Computed values

Formula	Case	Theory	Remark	Result
polar orthorhombic (Pca21) HfO2 with Sc on 9.38% of the cation sites and V on 9.38% of the cation sites	σ = 0, Hf26Sc3V3O64 SQS (one configuration), monodomain, direction 1 = longest axis, direction 3 = +P defined from the fluorite structure	HSE06	not checked against measurements; functionals disagree widely	piezoelectric stress constant e33 -0.70 C/m²
polar orthorhombic (Pca21) HfO2 with K on 6.25% of the cation sites and compensating vacancies on 4.69% of the O sites	σ = 0, Hf30K2O61 SQS (one configuration), monodomain, direction 1 = longest axis, direction 3 = +P defined from the fluorite structure	r2SCAN+rVV10	not checked against measurements; the polar phase is strongly distorted	piezoelectric stress constant e33 -1.04 C/m²; piezoelectric stress constant e31 -0.79 C/m²; piezoelectric stress constant e32 -1.17 C/m²; piezoelectric stress constant e15 -0.03 C/m²; piezoelectric stress constant e24 0.47 C/m²
wurtzite Zn0.67Mg0.33O with 4.17% Be on the cation sublattice	fully relaxed, single Zn30Mg16Be2O48 SQS, single domain	PBEsol	not checked against measurements	piezoelectric stress constant e33 1.37 C/m²; piezoelectric stress constant e31 -0.63 C/m²; piezoelectric stress constant e15 -0.46 C/m²; piezoelectric modulus e31,f of a laterally clamped film -1.36 C/m²
vacancy-compensated, anion-doped Pca2₁ ZrO2 with C on 1.56% of anion sites and 1.56% of O sites empty	fully relaxed Zr32CO62 supercell, single-domain, x_1 along the long axis and x_3 along P, with P referenced to fluorite	HSE06	not checked against measurements	piezoelectric stress constant e33 -0.93 C/m²; piezoelectric stress constant e31 -1.57 C/m²; piezoelectric stress constant e32 -1.46 C/m²; piezoelectric stress constant e15 -0.19 C/m²; piezoelectric stress constant e24 0.78 C/m²